DFT results

[RPBE + transition-state theory with a kT/h prefactor] normally bonded Si-Si pair near the interface between SiO2 and the (001) face of Si0.75Ge0.25 constrained to the Si in-plane lattice parameter, 1.6 Å into the Si0.75Ge0.25 from interface 1, total charge 0, reaction: Si-Si + HF → Si-F + H-Si (remark: one path at one site in one model; the products have a lower arrangement; not checked against measurements): log10 of the zero-point-corrected reverse rate per second (at 125 °C) = -3.0, log10 of the zero-point-corrected reverse rate per second (at 400 °C) = 3.7
[r²SCAN + transition-state theory with a kT/h prefactor] regular N atom near the interface of nitrided SiO2 on the polar faces of 4H-SiC, 1.1 Å into the amorphous SiO2 from interface 1, the Si face, (0001), of 4H-SiC against nitrided SiO2, total charge +1, reaction: H in a bond of the channel → H on the interface's N (remark: one path at one site in one model; the products have a lower arrangement; not checked against measurements): log10 of the zero-point-corrected reverse rate per second (at 125 °C) = -0.3, log10 of the zero-point-corrected reverse rate per second (at 400 °C) = 5.3
[r²SCAN + transition-state theory with a kT/h prefactor] O vacancy near the interface of monoclinic HfO2(001) on amorphous SiO2, 6.0 Å into the amorphous SiO2 from interface 1, total charge 0, reaction: Si-Si + a free H atom → Si• + H-Si, or a bridge of H (remark: one path at one site in one model; not checked against measurements): log10 of the zero-point-corrected reverse rate per second (at 125 °C) = 5.9, log10 of the zero-point-corrected reverse rate per second (at 400 °C) = 9.0
[HSE06 + transition-state theory with a kT/h prefactor] host Si-O bond close to the interface of an amorphous SiO2 film on amorphous InGaZnO4, 0.1 Å into the amorphous InGaZnO4 from interface 2, total charge 0, reaction: Si-O + H2O → Si-OH + H-O (remark: one path at one site in one model; the products have a lower arrangement; not checked against measurements): log10 of the zero-point-corrected reverse rate per second (at 125 °C) = 0.5, log10 of the zero-point-corrected reverse rate per second (at 400 °C) = 5.8
[HISS + transition-state theory with a kT/h prefactor] an O vacancy near the interface of HfO2/SiO2 on Si(001), 0.7 Å into the amorphous SiO2 from interface 1, the upper (001) face of Si against SiO2, total charge 0, reaction: Si-Si + HF → Si-F + H-Si (remark: one path at one site in one model; an end point may not be fully relaxed; not checked against measurements): log10 of the zero-point-corrected reverse rate per second (at 125 °C) = -25.3, log10 of the zero-point-corrected reverse rate per second (at 400 °C) = -9.4
[HSE06 + transition-state theory with a kT/h prefactor] near-interface Si dangling bond (back bonds: 2 Si, 1 O) in SiO2 on Si(001), 1.2 Å into the Si from interface 1, total charge 0, reaction: Si• + H2O → Si-OH + H (remark: one path at one site in one model; the released atom ends up bonded, not free; an end point may not be fully relaxed; more than one step, with one saddle converged; not checked against measurements): log10 of the zero-point-corrected reverse rate per second (at 125 °C) = -1.5, log10 of the zero-point-corrected reverse rate per second (at 400 °C) = 4.6
[RPBE + transition-state theory with a kT/h prefactor] oxygen vacancy near the a-Al2O3/a-InGaZn4O7 interface, 1.4 Å into the amorphous InGaZn4O7 from interface 2, total charge 0, reaction: the O vacancy + H2 → 2 H on its cations (remark: one path at one site in one model; not checked against measurements): log10 of the zero-point-corrected reverse rate per second (at 125 °C) = -1.1, log10 of the zero-point-corrected reverse rate per second (at 400 °C) = 4.8
[HSE06 + transition-state theory with a kT/h prefactor] near-interface regular oxygen atom, a-HfO2 on a-In3GaZn2O8, 0.4 Å into the amorphous HfO2 from interface 1, total charge +1, reaction: O-H → H on another O, sought towards the channel's middle (remark: one path at one site in one model; not checked against measurements): log10 of the zero-point-corrected reverse rate per second (at 125 °C) = 9.2, log10 of the zero-point-corrected reverse rate per second (at 400 °C) = 11.0
[r²SCAN + transition-state theory with a kT/h prefactor] host Ga-O bond close to the interface of an amorphous Al2O3 film on amorphous InGa3Zn2O8, 0.9 Å into the amorphous InGa3Zn2O8 from interface 2, total charge 0, reaction: Ga-O + H2O → Ga-OH + H-O (remark: one path at one site in one model; not checked against measurements): log10 of the zero-point-corrected reverse rate per second (at 125 °C) = 3.3, log10 of the zero-point-corrected reverse rate per second (at 400 °C) = 7.5